DFT results

| Crystal | Space group | System | Theory | Surface energy [J/m2] |
|---|---|---|---|---|
| SrCu2Al2 | I4/mmm | (105) surface | r2SCAN meta-GGA | 1.12 |